{"formula": "amorphous HfO2 with 6.7 OH/nm²", "case": "tetrakis(dimethylamido)hafnium adsorbed on a full inhibitor layer of phenylphosphonic acid (bound by PhPO3H2 + OH* → PC6H5O3* + H* + H2O; 3.3 per nm²), supercell area of 1.19 nm²", "xc": "transition-state theory on r2SCAN+rVV10", "remark": "not checked against measurements; one patch of a glass that a learned potential made; with estimated vibrations", "Arrhenius parameter E_a of molecular desorption at 250 °C [eV]": 0.90, "log10 of the frequency factor for molecular desorption in s⁻¹ at 250 °C": 19.1, "log10 of the rate coefficient for molecular desorption in s⁻¹ at 150 °C": 8.3, "log10 of the rate coefficient for molecular desorption in s⁻¹ at 250 °C": 10.4, "log10 of the rate coefficient for molecular desorption in s⁻¹ at 350 °C": 11.8}